First-principles data

Compound & Case & Theory & Remark & Core-level Ga 2p binding-energy shift (relative to its element's mean in the defect-free film) [eV] \\
\hline
a-InGaZnO4 (cooling rate 3 K/ps) & Ga atom (with a share of the trapped electrons; neighbours O at 1.88, 1.93 and 1.94 Å; nearest metal Zn at 2.40 Å; 1.53 Å from the defect) at an O vacancy holding one H (charge -1; as H on metal; the missing O was bonded to 2 In and 1 Zn; nearest metals Zn at 1.4 Å, Ga at 1.5 Å, In at 2.4 Å, Zn at 2.9 Å and Zn at 3.5 Å) & HSE06 ΔSCF on r2SCAN geometries & not checked against measurements; a learned potential made the glass; metals trap two of the electrons, and in HSE06 such forms are almost never as stable as charge +1; without the cell's charged background, about 0.2 eV higher per unit of positive charge & -0.41 \\